DFT results

According to RPBE, S at the Σ27 (115)[1-10] symmetric tilt grain boundary in fcc Cu (1.0 solute atoms/nm²) (remark: the same calculation in r2SCAN missed its lab check; may depend on the cell's size) has a min. E$_{seg}$, E(most stable segregation site) − E(most stable site in bulk Cu) of -0.27 eV.